First-principles data

| formula | space group | functional | density of states effective mass for electrons [mₑ] | N_C (300 K) [cm^-3] | gap to the next-higher conduction band [eV] | effective mass of a hole (m*_h) [mₑ] | hole density-of-states effective mass [mₑ] | effective density of states in the valence band at 300 K [cm^-3] |
|---|---|---|---|---|---|---|---|---|
| K₃VMo₃O₁₃·2H₂O | C2/m | r2SCAN | 19 | 2e+21 | 0.08 | 36 | 11 | 8.8e+20 |